DFT results

Q: What does transition-state theory with Eckart tunneling on ωB97M-V//ωB97X-D3(BJ) give for the gas-phase reaction HfI4 + Si(CH3)(OSiH3)3 → Hf(CH3)I3 + SiI(OSiH3)3 (second reactant: a molecular model of a methyl; surface modeled: a low-k organosilicate) (remark: not checked against measurements; another of the model's groups binds in the highest saddle, which may lie too low)?
A: The log10 of the reaction efficiency k/k_coll at 100 °C in the high-pressure limit is -25.6, the log10 of the reaction efficiency k/k_coll at 200 °C in the high-pressure limit is -21.7, the log10 of the reaction efficiency k/k_coll at 300 °C in the high-pressure limit is -19.1 and the log10 of the reaction efficiency k/k_coll at 400 °C in the high-pressure limit is -17.3.

Q: What does transition-state theory on optB88-vdW//r²SCAN+rVV10 give for the reaction [C4H12NSi]* + Mo(C6H6)2 → [C4H12NSi]Mo(C6H6)* + C6H6 at a full inhibitor layer of bis(dimethylamino)dimethylsilane (bound by SiMe2(NMe2)2 + H* → SiC4H12N* + C2H7N; 1.8 per nm²) on amorphous Al2O3 with 7.2 OH/nm² (supercell area 1.11 nm², p_gas = 10 Pa) (remark: not checked against measurements; a structure isn't fully relaxed; from a constrained structure, not a true saddle; one patch of a glass that a learned potential made; the slab has a lower form; the true top may be higher; with estimated vibrations)?
A: The log10 of the reaction probability at 250 °C is -17.9.

Q: What does transition-state theory with Eckart tunneling on ωB97M-V//ωB97X-D3(BJ) give for the vapor-phase ligand metathesis of WF6 with Al(C2H5)3 giving W(C2H5)F5 and Al(C2H5)2F (remark: not checked against measurements)?
A: The log10 of the reaction efficiency k/k_coll at 100 °C in the high-pressure limit is -9.2, the log10 of the reaction efficiency k/k_coll at 200 °C in the high-pressure limit is -8.5, the log10 of the reaction efficiency k/k_coll at 300 °C in the high-pressure limit is -8.0 and the log10 of the reaction efficiency k/k_coll at 400 °C in the high-pressure limit is -7.6.

Q: What does transition-state theory with Eckart tunneling on ωB97M-V//ωB97X-D3(BJ) give for the gas-phase reaction Si(CH3)3(N(CH3)2) + SiH(OSiH3)3 → SiH(CH3)3 + Si(OSiH3)3(N(CH3)2) (second reactant: a molecular model of a hydride; surface modeled: silica) (remark: not checked against measurements)?
A: The log10 of the reaction efficiency k/k_coll at 100 °C in the high-pressure limit is -22.4, the log10 of the reaction efficiency k/k_coll at 200 °C in the high-pressure limit is -19.4, the log10 of the reaction efficiency k/k_coll at 300 °C in the high-pressure limit is -17.4 and the log10 of the reaction efficiency k/k_coll at 400 °C in the high-pressure limit is -16.0.

Q: What does transition-state theory with Eckart tunneling on ωB97M-V//ωB97X-D3(BJ) give for the gas-phase reaction HfCl4 + Si(CH3)(OSiH3)3 → Hf(CH3)Cl3 + SiCl(OSiH3)3 (second reactant: a molecular model of a methyl; surface modeled: a low-k organosilicate) (remark: not checked against measurements; another of the model's groups binds in the highest saddle, which may lie too low)?
A: The log10 of the reaction efficiency k/k_coll at 100 °C in the high-pressure limit is -24.3, the log10 of the reaction efficiency k/k_coll at 200 °C in the high-pressure limit is -20.6, the log10 of the reaction efficiency k/k_coll at 300 °C in the high-pressure limit is -18.2 and the log10 of the reaction efficiency k/k_coll at 400 °C in the high-pressure limit is -16.4.

Q: What does transition-state theory with Eckart tunneling on ωB97M-V//ωB97X-D3(BJ) give for the gas-phase reaction Ru(EtCp)2 + SiH(NH2)3 → RuH(EtCp) + Si(NH2)3(cyclo[C(CH2CH3)CHCHCHCH]) (second reactant: a molecular model of a hydride on nitride; surface modeled: silicon nitride) (remark: not checked against measurements; in ωB97M-V at 300 °C it's limited by the products' separation, so only an upper bound; another of the model's groups binds in the highest saddle, which may lie too low)?
A: The log10 of the reaction efficiency k/k_coll at 100 °C in the high-pressure limit is -47.2, the log10 of the reaction efficiency k/k_coll at 200 °C in the high-pressure limit is -36.7, the log10 of the reaction efficiency k/k_coll at 300 °C in the high-pressure limit is -29.9 and the log10 of the reaction efficiency k/k_coll at 400 °C in the high-pressure limit is -25.2.

Q: What does transition-state theory on HSE06-D3(BJ)//r²SCAN+rVV10 give for the reaction O-H* + Ru(EtCp)(NC4H4) → O-Ru(EtCp)* + pyrrole (Ru(EtCp)(NC4H4) = (ethylcyclopentadienyl)(pyrrolyl)ruthenium) at a full inhibitor layer of bis(dimethylamino)dimethylsilane (bound by SiMe2(NMe2)2 + H* → SiC4H12N* + C2H7N; 2.1 per nm²) on amorphous SiO2 with 4.1 OH/nm² (supercell area 1.45 nm², p_gas = 10 Pa) (remark: not checked against measurements; no saddle was found; one patch of a glass that a learned potential made; the products lie above the transition state; the slab has a lower form; with estimated vibrations)?
A: The log10 of the reaction probability at 250 °C is -12.9.

Task: estimate the transition-state theory with Eckart tunneling on ωB97M-V//ωB97X-D3(BJ) result for the vapor-phase ligand metathesis of Ga(C2H5)3 with SiH2Cl2 giving Ga(C2H5)2Cl and SiH2ClCH2CH3 (remark: not checked against measurements).
Answer: log10 of the reaction efficiency k/k_coll at 100 °C in the high-pressure limit -18.0, log10 of the reaction efficiency k/k_coll at 200 °C in the high-pressure limit -15.5, log10 of the reaction efficiency k/k_coll at 300 °C in the high-pressure limit -13.9 and log10 of the reaction efficiency k/k_coll at 400 °C in the high-pressure limit -12.7

Q: What does transition-state theory with Eckart tunneling on ωB97M-V//ωB97X-D3(BJ) give for the gas-phase reaction Hf(MeCp)2(CH3)2 + Si(NH2)4 → Hf(NHSi(NH2)3)(MeCp)2(CH3) + CH4 (second reactant: a molecular model of an amino group; surface modeled: silicon nitride) (remark: not checked against measurements)?
A: The log10 of the reaction efficiency k/k_coll at 100 °C in the high-pressure limit is -15.9, the log10 of the reaction efficiency k/k_coll at 200 °C in the high-pressure limit is -14.3, the log10 of the reaction efficiency k/k_coll at 300 °C in the high-pressure limit is -13.1 and the log10 of the reaction efficiency k/k_coll at 400 °C in the high-pressure limit is -12.3.

Q: What does transition-state theory with Eckart tunneling on ωB97M-V//ωB97X-D3(BJ) give for the gas-phase oxidative addition RhCl3 + HCl → RhHCl4 (remark: this method missed its lab check on rates; a ground state's spin is unsure; needs a change of spin, so may be far slower; may be far slower at low pressure; a path in another spin may be far faster)?
A: The log_10(reactive collisions/total collisions) at 100 °C for the triplet path in the high-P limit is -18.7, the log_10(reactive collisions/total collisions) at 200 °C for the triplet path in the high-P limit is -15.3, the log_10(reactive collisions/total collisions) at 300 °C for the triplet path in the high-P limit is -13.2 and the log_10(reactive collisions/total collisions) at 400 °C for the triplet path in the high-P limit is -11.6.

Q: What does transition-state theory on rev-vdW-DF2//r²SCAN+rVV10 give for the reaction [C4H9S]* + Hf(NMe2)4 → NMe2* + [C4H9S]Hf(NMe2)3 (Hf(NMe2)4 = tetrakis(dimethylamido)hafnium) at a full inhibitor layer of butanethiol (bound by BuSH + OH* → C4H9S* + H2O; 3.0 per nm²) on hydroxylated m-ZrO2(-111) surface (4.5 bridging OH/nm²) (supercell area 1.33 nm², p_gas = 10 Pa) (remark: not checked against measurements; no saddle was found; the products lie above the transition state; with estimated vibrations)?
A: The log10 of the reaction probability at 250 °C is -10.4.

Task: estimate the transition-state theory on HSE06-D3(BJ)//r²SCAN+rVV10 result for the reaction OH* + BuSH → SBu* + H2O (BuSH = butanethiol) on hydroxyl-covered wurtzite ZnO(0001) (bridging OH coverage 5.6 nm⁻²) (supercell area 1.08 nm², p_gas = 10 Pa) (remark: r2SCAN+rVV10 missed its lab check on sticking probabilities; an upper limit; no saddle was found; the polar slab has an unscreened field; with estimated vibrations).
Answer: log10 of the reaction probability at 250 °C 0.0